At the DFT-r2SCAN level, calcium at the titanium position (3-fold site) in 413 MAX phase Ti$_{4}$AlN$_{3}$ (3.12% Ca doping) shows a lattice constant a of 2.992 Å, a lattice constant c of 23.52 Å, a mean distance from the doped site to its 3 nearest neighbours of 2.278 Å and a change in volume per atom of 1.335 %.
According to DFT-PBEsol, the (110) surface of half-Heusler NiMnSb [F-43m] (10.3 Å film) has a calculated band gap of 0.00 eV. Measurements on bulk NiMnSb (C1_b half-Heusler, F-43m) find a band gap of 0 eV (metallic, no gap).
At the PET-MAD-S 1.6 (machine-learned potential) level, orthorhombic Sr$_{3}$In$_{2}$Sn$_{2}$ [Immm] (remark: without LO-TO splitting) shows a highest zone-center phonon of 195 cm⁻¹.
According to PET-OMAD-S (machine-learned potential), silver at the titanium position in trigonal Zr$_{3}$Ti$_{3}$NiSb$_{2}$ [P31m] (substituted fraction x = 1/9) has a substitution energy of 0.62 eV.
At the TASK level, monoclinic Cd$_{3}$ZnS$_{4}$ [Pm] shows a calculated widest gap near the Fermi level of 2.731 eV and a calculated gap between filled and empty levels of 2.731 eV.
At the DFT-PBEsol level, trigonal Ti$_{4}$CSb$_{2}$P [P$\bar{3}$m1] shows a density of states within about 0.4 eV of the Fermi level of 0.603 states/eV per atom.
At the DFT-PBEsol level, a neutral interstitial hydrogen atom in tetragonal BaPtAl$_{6}$ [P4/mmm] (pure-element reservoirs, 32-atom supercell) shows a formation energy of 0.00 eV.
According to DFT-r2SCAN, Pd substituting for Ta in θ-TaN [P-6m2] (1 in 18) has a substitution energy of 4.28 eV.